First-principles data

Crystal & Method & Remark & Longest Si-Cl bond length in the adsorbate [Å] \\
\hline
SiCl$_{3}$N(C(CH$_{3}$)(NCH$_{3}$))(CH$_{3}$) adsorbed on NiSi(010) with mixed Ni/Si termination (lattice axes ordered b < a < c) & rev-vdW-DF2 & a lower, chelated state may have been missed & 2.08 \\